DFT results

r2SCAN+rVV10 gives the (001) facet of CaSb$_{2}$F$_{12}$ (P$\bar{4}$m2) a semi-local DFT electron affinity (EA) of 4.79 eV and a VBM depth below vacuum (semi-local functional) of 10.81 eV.
r2SCAN+rVV10 gives the (100) facet of Ra$_{3}$SrTi$_{4}$O$_{12}$ (I4mm) (remark: from the mean of two faces 3.8 eV apart; a learned potential puts a cut that couldn't be used 0.20 J/m² lower; the crystal distorts in a learned potential) a semi-local DFT electron affinity (EA) of 2.56 eV and a VBM depth below vacuum (semi-local functional) of 4.81 eV.
r2SCAN meta-GGA predicts that the (31-2) surface of Dy3BiO3 (C2/m) (remark: 4f levels left out) has a semi-local DFT electron affinity (EA) of 2.89 eV and a VBM depth below vacuum (semi-local functional) of 3.34 eV.
r2SCAN+rVV10 predicts that the (11$\bar{2}$0) facet of MgHgTe$_{2}$ (R3m) (remark: about 0.3 eV more on a face of like energy) has a semi-local DFT electron affinity (EA) of 4.77 eV and a VBM depth below vacuum (semi-local functional) of 5.39 eV.
r2SCAN+rVV10 predicts that the (110) facet of Ba(ClO$_{3}$)$_{2}$·H$_{2}$O (C2/c) (remark: about 0.3 eV more on a face of like energy) has a semi-local DFT electron affinity (EA) of 1.59 eV and a VBM depth below vacuum (semi-local functional) of 7.34 eV.
r2SCAN+rVV10 predicts that the (010) facet of PtGeS (Pca2$_{1}$) has a semi-local DFT electron affinity (EA) of 5.00 eV and a VBM depth below vacuum (semi-local functional) of 6.08 eV.
r2SCAN+rVV10 gives the (10$\bar{1}$0) facet of Ca$_{2}$Mg(CO$_{3}$)$_{3}$ (P31c) a semi-local DFT electron affinity (EA) of 0.83 eV and a VBM depth below vacuum (semi-local functional) of 6.16 eV.
r2SCAN meta-GGA gives the (001) facet of barium metasilicate (BaSiO$_{3}$) (P2$_{1}$2$_{1}$2$_{1}$) a semi-local DFT electron affinity (EA) of 0.18 eV and a VBM depth below vacuum (semi-local functional) of 5.51 eV.
r2SCAN meta-GGA gives the (010) facet of LuYO$_{2}$(O$_{2}$) (Cm) (remark: a learned potential puts a cut that couldn't be used 0.50 J/m² lower) a semi-local DFT electron affinity (EA) of 0.42 eV and a VBM depth below vacuum (semi-local functional) of 4.79 eV.
r2SCAN+rVV10 predicts that the (110) facet of enargite Cu$_{3}$AsS$_{4}$ (remark: about 0.4 eV more on a face of like energy) has a semi-local DFT electron affinity (EA) of 4.72 eV and a VBM depth below vacuum (semi-local functional) of 4.90 eV.
r2SCAN+rVV10 gives the (01$\bar{1}$20) facet of Cd$_{4}$ZnTe$_{5}$ (R3m) a semi-local DFT electron affinity (EA) of 4.28 eV and a VBM depth below vacuum (semi-local functional) of 5.43 eV.
r2SCAN+rVV10 predicts that the (010) surface of Mg4Te3Se (Pmm2) has a semi-local DFT electron affinity (EA) of 3.36 eV and a VBM depth below vacuum (semi-local functional) of 6.00 eV.
r2SCAN+rVV10 gives the (102) surface of Bi4MnFe3O12 (P1) (remark: from the mean of two faces 0.7 eV apart) a semi-local DFT electron affinity (EA) of 3.61 eV and a VBM depth below vacuum (semi-local functional) of 4.39 eV.
r2SCAN+rVV10 gives the (110) surface of TlF (Pm-3m) (remark: a learned potential puts a cut that couldn't be used 0.12 J/m² lower; the crystal distorts in a learned potential) a semi-local DFT electron affinity (EA) of 3.78 eV and a VBM depth below vacuum (semi-local functional) of 5.21 eV.
r2SCAN+rVV10 gives the (0001) facet of HfSeS (P3m1) a semi-local DFT electron affinity (EA) of 5.07 eV and a VBM depth below vacuum (semi-local functional) of 6.11 eV.
r2SCAN+rVV10 predicts that the (110) facet of ZnFeCrO$_{4}$ spinel (Imma) has a semi-local DFT electron affinity (EA) of 4.27 eV and a VBM depth below vacuum (semi-local functional) of 4.90 eV.
r2SCAN meta-GGA predicts that the (100) facet of InAlN$_{2}$ (Pna2$_{1}$) has a semi-local DFT electron affinity (EA) of 3.76 eV and a VBM depth below vacuum (semi-local functional) of 5.84 eV.
r2SCAN meta-GGA predicts that the (31$\bar{1}$) facet of Sr$_{2}$Pb$_{3}$O$_{8}$ (C2/m) (remark: about 2.6 eV less on a face of like energy) has a semi-local DFT electron affinity (EA) of 4.97 eV and a VBM depth below vacuum (semi-local functional) of 6.71 eV.
r2SCAN+rVV10 predicts that the (110) surface of Tl2Pt2O7 (Fd-3m) has a semi-local DFT electron affinity (EA) of 5.06 eV and a VBM depth below vacuum (semi-local functional) of 6.15 eV.
r2SCAN+rVV10 gives the (101) facet of La$_{2}$ZrO$_{5}$ (Pnma) a semi-local DFT electron affinity (EA) of 1.42 eV and a VBM depth below vacuum (semi-local functional) of 5.60 eV.
r2SCAN+rVV10 gives the (110) facet of CdZn$_{3}$Te$_{4}$ (P$\bar{4}$3m) a semi-local DFT electron affinity (EA) of 3.71 eV and a VBM depth below vacuum (semi-local functional) of 5.39 eV.
r2SCAN+rVV10 gives the (110) surface of AgCd2GaS4 (Pmn21) a semi-local DFT electron affinity (EA) of 4.39 eV and a VBM depth below vacuum (semi-local functional) of 6.03 eV.
r2SCAN+rVV10 predicts that the (001) facet of diindium pentatelluride (In$_{2}$Te$_{5}$) (Cc) has a semi-local DFT electron affinity (EA) of 3.90 eV and a VBM depth below vacuum (semi-local functional) of 5.02 eV.
r2SCAN meta-GGA predicts that the (010) facet of SrNb$_{2}$O$_{4}$ (Pbcm) has a semi-local DFT electron affinity (EA) of 0.81 eV and a VBM depth below vacuum (semi-local functional) of 2.12 eV.